wz-GaN:Mg,Mo with 12.5% Mg and 4.17% Mo as percentages of all cation sites, 0 GPa, Ga<sub>40</sub>Mg<sub>6</sub>Mo<sub>2</sub>N<sub>48</sub> quasirandom supercell, single configuration / r2SCAN+rVV10 / average Born effective charge of Ga perpendicular to the c axis 2.69 e / Z*<sub>33</sub>(Ga), mean, with axis 3 along c 2.80 e / average Born effective charge of Mg perpendicular to the c axis 1.88 e / Z*<sub>33</sub>(Mg), mean, with axis 3 along c 2.11 e / average Born effective charge of Mo perpendicular to the c axis 3.36 e / Z*<sub>33</sub>(Mo), mean, with axis 3 along c 4.31 e
monoclinic (P21/c) ZrO2 with Ga on 12.5% of the cation sites and compensating vacancies on 3.12% of the O sites, clamped to the polar phase's (111) plane at +2% biaxial strain, in its own lowest orientation, one quasi-random Zr28Ga4O62 cell / r2SCAN+rVV10 / mean Born charge of gallium 3.49 e / mean Born charge of zirconium 5.24 e / mean Born charge of oxygen -2.59 e
wurtzite GaN with 33.3% In on the cation sublattice, (0001) film, ε<sub>xx</sub> = ε<sub>yy</sub> = +2%, single SQS cell (Ga<sub>32</sub>In<sub>16</sub>N<sub>48</sub>) / r2SCAN+rVV10 / average Born effective charge of Ga perpendicular to the c axis 2.73 e / Z*<sub>33</sub>(Ga), mean, with axis 3 along c 2.81 e / average Born effective charge of In perpendicular to the c axis 2.80 e / Z*<sub>33</sub>(In), mean, with axis 3 along c 3.00 e / average Born effective charge of N perpendicular to the c axis -2.75 e / Z*<sub>33</sub>(N), mean, with axis 3 along c -2.87 e
wz-GaN:Zn,Ti with 8.33% Zn and 8.33% Ti as percentages of all cation sites, (0001) film, ε<sub>xx</sub> = ε<sub>yy</sub> = +2%, single SQS cell (Ga<sub>40</sub>Zn<sub>4</sub>Ti<sub>4</sub>N<sub>48</sub>) / r2SCAN+rVV10 / average Born effective charge of Ga perpendicular to the c axis 2.71 e / Z*<sub>33</sub>(Ga), mean, with axis 3 along c 2.84 e / average Born effective charge of Zn perpendicular to the c axis 1.95 e / Z*<sub>33</sub>(Zn), mean, with axis 3 along c 2.17 e / average Born effective charge of Ti perpendicular to the c axis 3.44 e / Z*<sub>33</sub>(Ti), mean, with axis 3 along c 4.16 e
wurtzite GaN with 50% Sc on the cation sublattice, (0001) film, ε<sub>xx</sub> = ε<sub>yy</sub> = 0%, single SQS cell (Ga<sub>24</sub>Sc<sub>24</sub>N<sub>48</sub>) / r2SCAN+rVV10 / average Born effective charge of Ga perpendicular to the c axis 2.77 e / Z*<sub>33</sub>(Ga), mean, with axis 3 along c 2.86 e / average Born effective charge of Sc perpendicular to the c axis 3.06 e / Z*<sub>33</sub>(Sc), mean, with axis 3 along c 3.33 e / average Born effective charge of N perpendicular to the c axis -2.91 e / Z*<sub>33</sub>(N), mean, with axis 3 along c -3.09 e
wz-GaN:Mg,Sn with 25% Mg and 25% Sn as percentages of all cation sites, 0 GPa, Ga<sub>24</sub>Mg<sub>12</sub>Sn<sub>12</sub>N<sub>48</sub> quasirandom supercell, single configuration / r2SCAN+rVV10 / average Born effective charge of Ga perpendicular to the c axis 2.67 e / Z*<sub>33</sub>(Ga), mean, with axis 3 along c 2.77 e / average Born effective charge of Mg perpendicular to the c axis 1.86 e / Z*<sub>33</sub>(Mg), mean, with axis 3 along c 1.98 e / average Born effective charge of Sn perpendicular to the c axis 3.23 e / Z*<sub>33</sub>(Sn), mean, with axis 3 along c 3.49 e
wurtzite Al<sub>0.83</sub>Sc<sub>0.17</sub>N with 50% Ga on the cation sublattice, 0 GPa, Ga<sub>24</sub>Al<sub>16</sub>Sc<sub>8</sub>N<sub>48</sub> quasirandom supercell, single configuration / r2SCAN+rVV10 / average Born effective charge of Ga perpendicular to the c axis 2.64 e / Z*<sub>33</sub>(Ga), mean, with axis 3 along c 2.75 e / average Born effective charge of Al perpendicular to the c axis 2.61 e / Z*<sub>33</sub>(Al), mean, with axis 3 along c 2.74 e / average Born effective charge of Sc perpendicular to the c axis 3.02 e / Z*<sub>33</sub>(Sc), mean, with axis 3 along c 3.24 e
wurtzite GaN with 16.7% B on the cation sublattice, (0001) film, ε<sub>xx</sub> = ε<sub>yy</sub> = +3%, single SQS cell (Ga<sub>40</sub>B<sub>8</sub>N<sub>48</sub>) / r2SCAN+rVV10 / average Born effective charge of Ga perpendicular to the c axis 2.66 e / Z*<sub>33</sub>(Ga), mean, with axis 3 along c 2.79 e / average Born effective charge of B perpendicular to the c axis 2.41 e / Z*<sub>33</sub>(B), mean, with axis 3 along c 2.44 e / average Born effective charge of N perpendicular to the c axis -2.62 e / Z*<sub>33</sub>(N), mean, with axis 3 along c -2.73 e
tetragonal P42/nmc ZrO<sub>2</sub> with Ga and Ta substituting 12.5% and 12.5% of the cations, respectively, 0 GPa, Zr<sub>24</sub>Ga<sub>4</sub>Ta<sub>4</sub>O<sub>64</sub> quasirandom supercell, single configuration / r2SCAN+rVV10 (remark: the tetragonal cell is distorted, and is tetragonal only on average) / mean Born charge of gallium 3.48 e / mean Born charge of zirconium 5.38 e / mean Born charge of tantalum 6.31 e / mean Born charge of oxygen -2.63 e
wurtzite GaN with Be on 4.17% of the cation sites and O on 4.17% of the anion sites, stress-free, one quasi-random Ga46Be2N46O2 cell / r2SCAN+rVV10 / average Born effective charge of Ga perpendicular to the c axis 2.63 e / Z*<sub>33</sub>(Ga), mean, with axis 3 along c 2.76 e / average Born effective charge of Be perpendicular to the c axis 1.82 e / Z*<sub>33</sub>(Be), mean, with axis 3 along c 2.03 e / average Born effective charge of N perpendicular to the c axis -2.60 e / Z*<sub>33</sub>(N), mean, with axis 3 along c -2.73 e
wurtzite Ga0.75Sc0.25N with Al on 25% of the cation sites, stress-free, one quasi-random Ga24Sc12Al12N48 cell / r2SCAN+rVV10 / average Born effective charge of Ga perpendicular to the c axis 2.66 e / Z*<sub>33</sub>(Ga), mean, with axis 3 along c 2.76 e / average Born effective charge of Al perpendicular to the c axis 2.66 e / Z*<sub>33</sub>(Al), mean, with axis 3 along c 2.77 e / average Born effective charge of Sc perpendicular to the c axis 3.00 e / Z*<sub>33</sub>(Sc), mean, with axis 3 along c 3.30 e
Ga-doped tetragonal (P42/nmc) ZrO<sub>2</sub> with Ga on 6.25% of cation sites and compensating vacancies on 1.56% of O sites, coherent with the (111) plane of the polar phase at -2% biaxial strain, in its own most stable orientation, one SQS supercell (Zr<sub>30</sub>Ga<sub>2</sub>O<sub>63</sub>) / r2SCAN+rVV10 / mean Born charge of gallium 3.37 e / mean Born charge of zirconium 5.36 e / mean Born charge of oxygen -2.66 e